Computed values

Crystal & Symmetry & Case & Theory & MLIP ordering energy (MLIP-relaxed cells, no DFT relaxation) [meV per atom] \\
\hline
Ti₂TcCo & Fm-3m, No. 225 & pair: Co Tc & a learned potential, in random cells that it relaxed and DFT didn't & 23 \\